First-principles data

At the v2-sregTM level, TaMnFe in Imma shows a DOS within ~0.4 eV of E_F of 1.391 states/eV per atom.

According to SOGGA11, CoAlGe in P4/nmm has a DOS within ~0.4 eV of E_F of 0.531 states/eV per atom, a spin polarisation near the Fermi level of 9.66 % and a largest single-site spin moment (m_max) of 0.429 μB.

According to DFT (LDA), AlAg in P-6m2 (superlattice period 1 + 1) has a DOS within ~0.4 eV of E_F of 0.249 states/eV per atom, an isotropic shear modulus μ (Hill approximation) of 37.75 GPa, a Hill-averaged Young's modulus of 102.1 GPa, a polycrystalline Poisson's ratio ν (Hill average) of 0.353, a polycrystalline longitudinal sound velocity of 4.833 km/s and a transverse acoustic velocity v_T in polycrystalline form of 2.306 km/s.

According to optB88-vdW, IrRuO4 in P21/c (superlattice period 1 + 1) has a DOS within ~0.4 eV of E_F of 0.574 states/eV per atom.

According to WC, Zr3Ta3AlIr in R3 (1 + 1 superlattice) has a DOS within ~0.4 eV of E_F of 0.738 states/eV per atom.

At the hybrid DFT (HSE06) level, ordered Hf0.5Ti0.5V3 in P4mm (superlattice period 1 + 1) shows a DOS within ~0.4 eV of E_F of 1.118 states/eV per atom.

At the MS-B86bl level, A15 vanadium-gallium shows a DOS within ~0.4 eV of E_F of 1.271 states/eV per atom, a spin polarisation near the Fermi level of -13.93 % and a largest single-site spin moment (m_max) of 0.383 μB.

At the DFT (LDA) level, ordered Hf0.25Zr0.25Ti0.5Ge2 in Pmm2 (superlattice period 1 + 1) shows a DOS within ~0.4 eV of E_F of 0.362 states/eV per atom.

At the DFT (LDA) level, HfNbCSe in P-6m2 shows a DOS within ~0.4 eV of E_F of 0.364 states/eV per atom.

At the DFT (PBEsol) level, MnFeAl4 in P4/mmm shows a DOS within ~0.4 eV of E_F of 0.522 states/eV per atom, a spin polarisation near the Fermi level of -44.13 %, an isotropic shear modulus μ (Hill approximation) of 103.0 GPa, a Hill-averaged Young's modulus of 252.3 GPa, a C11 of 243.3 GPa and a C12 of 121.2 GPa.

According to v2-sregTM, BaPdAgBiSb in Pma2 (superlattice period 2 + 2) has a DOS within ~0.4 eV of E_F of 0.413 states/eV per atom.

According to hybrid DFT (HSE06), NiIn2 in I4/mcm has a DOS within ~0.4 eV of E_F of 0.316 states/eV per atom.

At the HSEsol level, TiCoGe in Pnma shows a DOS within ~0.4 eV of E_F of 0.450 states/eV per atom.

At the DFT (PBEsol) level, Rh3Fe in P63/mmc shows a DOS within ~0.4 eV of E_F of 1.286 states/eV per atom, a spin polarisation near the Fermi level of 33.12 % and a largest single-site spin moment (m_max) of 2.744 μB.

According to DFT (LDA), CuAl in Pm-3m has a DOS within ~0.4 eV of E_F of 0.324 states/eV per atom.

At the DFT (PBEsol) level, ZrNbMo2SiGe in P21 (superlattice period 2 + 2) shows a DOS within ~0.4 eV of E_F of 0.611 states/eV per atom.

According to HSEsol, PtSn4-type IrSn4 has a DOS within ~0.4 eV of E_F of 0.304 states/eV per atom.

According to TASK, FeCo2Ga in Fm-3m has a DOS within ~0.4 eV of E_F of 0.522 states/eV per atom, a spin polarisation near the Fermi level of -42.38 % and a largest single-site spin moment (m_max) of 3.040 μB.

At the rMS-RPBEl level, NbNiPt in Pmmn (superlattice period 2 + 2) shows a DOS within ~0.4 eV of E_F of 0.681 states/eV per atom.

At the r2SCAN-L level, W2IrPt in P2/m (superlattice period 4 + 4) shows a DOS within ~0.4 eV of E_F of 0.567 states/eV per atom.

At the HISS+SOC level, VPdPt4 in C2/m shows a DOS within ~0.4 eV of E_F of 0.594 states/eV per atom.

At the DFT (PBEsol) level, YGe2 in P6/mmm shows a DOS within ~0.4 eV of E_F of 0.458 states/eV per atom.

At the DFT (LDA) level, VNiGe in P-6m2 shows a DOS within ~0.4 eV of E_F of 1.010 states/eV per atom.

At the DFT (PBEsol) level, NbPt2 in Immm shows a DOS within ~0.4 eV of E_F of 0.551 states/eV per atom.

At the DFT (PBEsol) level, BaSrEuBi2 in P2/m (1 + 1 superlattice) shows a DOS within ~0.4 eV of E_F of 1.804 states/eV per atom, a spin polarisation near the Fermi level of 95.41 % and a largest single-site spin moment (m_max) of 6.637 μB.

At the MS-PBEl level, Mn2CoGa in F-43m (remark: doubtful: the run may have ended in a false, metastable or unconverged electronic or spin state) shows a DOS within ~0.4 eV of E_F of 0.457 states/eV per atom, a spin polarisation near the Fermi level of 11.11 % and a largest single-site spin moment (m_max) of 3.579 μB.

According to DFT (r2SCAN), IrSnPb in P4/mmm (superlattice period 2 + 2) has a DOS within ~0.4 eV of E_F of 0.428 states/eV per atom.

According to DFT (PBEsol), LaPdGe2 in Cmcm has a DOS within ~0.4 eV of E_F of 0.413 states/eV per atom.

At the DFT (LDA) level, VMnCr in Cmmm (superlattice period 1 + 1) shows a DOS within ~0.4 eV of E_F of 0.920 states/eV per atom.

According to HISS, MgSc2O in R-3m has a DOS within ~0.4 eV of E_F of 0.452 states/eV per atom.

At the DFT (r2SCAN) level, ordered LaCoSi1.5Ge1.5 in Pmm2 (superlattice period 1 + 1) shows a DOS within ~0.4 eV of E_F of 0.351 states/eV per atom.

According to DFT (r2SCAN), NiPdSi in P4/nmm has a DOS within ~0.4 eV of E_F of 0.167 states/eV per atom.